{"compound": "wurtzite ZnO", "space_group": "P63mc", "system": "Cu on Zn's site next to a vacancy of Zn, charge 0, spin 3/2, about C1 symmetry", "method": "HSE06", "remark": "sensitive to the k-mesh", "net spin on all the Cu atoms [electrons]": 0.98, "net spin on all the O atoms [electrons]": 1.98, "net spin on all the Zn atoms [electrons]": 0.04}
{"compound": "anatase O2Ti", "system": "Cu incorporated on the Ti sublattice, q = -2, S = 1/2, approximately C_2v symmetry", "method": "DD-PBE0 on HSE06 geometries", "net spin on all the Cu atoms [electrons]": 0.74, "net spin on all the O atoms [electrons]": 0.22, "net spin on all the Ti atoms [electrons]": 0.04}